Computed values

We ran r²SCAN on La2MgPd2 in P4/mbm and found that its magnetic moment is 0.00 Bohr magnetons per atom.
We ran HSEsol on orthorhombic calcium titanium trioxide in Pnma and found that its magnetic moment is 0.00 Bohr magnetons per atom.
We ran PBEsol on ZrTi4N in C2/c and found that its magnetic moment is 0.00 Bohr magnetons per atom.
When Sr3Zn4Ge4 in Immm is calculated with r²SCAN, the magnetic moment is 0.00 Bohr magnetons per atom.